Computed values

At the r²SCAN-D4//ωB97X-D3(BJ) level, gas-phase negative ion formation via e⁻ + MoOS₂ → MoOS + S⁻ (remark: not checked against measurements) shows a thermodynamic threshold energy at 0 K of 2.24 eV. According to r²SCAN-D4//ωB97X-D3(BJ), the gas-phase dissociative ionization e⁻ + V(NEtMe) → V + NEtMe⁺ (rearranged) + 2 e⁻ (remark: not checked against measurements; a ground state's spin is unsure) has a thermodynamic threshold energy at 0 K of 8.84 eV. According to B2GP-PLYP-D3(BJ)//ωB97X-D3(BJ), S⁻ formation from gas-phase IrS by electron attachment with loss of atomic Ir (remark: not checked against measurements; includes a large, rough spin-orbit shift) has a thermodynamic threshold energy at 0 K of 2.33 eV. At the ωB97M-V//ωB97X-D3(BJ) level, the gas-phase DI channel e⁻ + CrOCl₄ → 2e⁻ + CrOCl₃⁺ + Cl (remark: not checked against measurements; the double hybrid and the other functionals disagree; spin-contaminated) shows a thermodynamic threshold energy at 0 K of 10.89 eV. According to r²SCAN-D4//ωB97X-D3(BJ), the gas-phase dissociative ionization e⁻ + SnO2 → SnO + O⁺ + 2 e⁻ (remark: not checked against measurements) has a thermodynamic threshold energy at 0 K of 16.29 eV. According to ωB97M-V//ωB97X-D3(BJ), the gas-phase dissociative ionization e⁻ + Ru(dmbd)(CO) → Ru(dmbd)⁺ + CO + 2 e⁻ (dmbd: 2,3-dimethylbutadiene) (remark: not checked against measurements; far from the other functionals) has a thermodynamic threshold energy at 0 K of 8.09 eV. According to r²SCAN-D4//ωB97X-D3(BJ), the gas-phase DEA reaction CFClBr₂ + e⁻ → CFClBr⁻ + Br (remark: not checked against measurements) has a thermodynamic threshold energy at 0 K of 0.26 eV. According to ωB97M-V//ωB97X-D3(BJ), the gas-phase dissociative ionization e⁻ + ZnCl2(NMe3) → ZnCl2 + NMe3⁺ + 2 e⁻ (remark: not checked against measurements) has a thermodynamic threshold energy at 0 K of 8.79 eV. At the r²SCAN-D4//ωB97X-D3(BJ) level, the gas-phase dissociative ionization e⁻ + Cu(OMe) → Cu⁺ + OCH3 + 2 e⁻ (remark: not checked against measurements) shows a thermodynamic threshold energy at 0 K of 10.73 eV. According to r²SCAN-D4//ωB97X-D3(BJ), the gas-phase dissociative ionization e⁻ + InBr3(NCMe) → InBr3⁺ + MeCN + 2 e⁻ (NCMe: acetonitrile) (remark: not checked against measurements) has a thermodynamic threshold energy at 0 K of 10.87 eV. According to r²SCAN-D4//ωB97X-D3(BJ), the reaction Lu(OH)(g) + e⁻ → Lu⁺(g) + OH(g) + 2e⁻ (remark: not checked against measurements) has a thermodynamic threshold energy at 0 K of 11.70 eV. According to ωB97M-V//ωB97X-D3(BJ), the gas-phase dissociative ionization e⁻ + MoCpMe(CO) → MoMe(CO) + Cp⁺ + 2 e⁻ (remark: not checked against measurements; a ground state's spin is unsure) has a thermodynamic threshold energy at 0 K of 12.21 eV. At the ωB97M-V//ωB97X-D3(BJ) level, the formation of the MoF₂⁺/H⁻ ion pair in electron collisions with free MoHF₂ molecules (remark: not checked against measurements) shows a thermodynamic threshold energy at 0 K of 10.62 eV. At the PBE0-D3(BJ)//ωB97X-D3(BJ) level, the gas-phase DI channel e⁻ + FeH₂ → 2e⁻ + FeH⁺ + H (remark: not checked against measurements) shows a thermodynamic threshold energy at 0 K of 10.24 eV. At the r²SCAN-D4//ωB97X-D3(BJ) level, the gas-phase dissociative ionization e⁻ + IrCp(C2Me2)(CO) → IrCp(CO)⁺ + MeC≡CMe + 2 e⁻ (C2Me2: 2-butyne) (remark: not checked against measurements) shows a thermodynamic threshold energy at 0 K of 9.64 eV. At the CCSD(T)//ωB97X-D3(BJ) level, the gas-phase dissociative ionization e⁻ + C3H6 → allyl⁺ + H + 2 e⁻ (parent molecule: propene, allyl: allyl radical) shows a thermodynamic threshold energy at 0 K of 11.81 eV.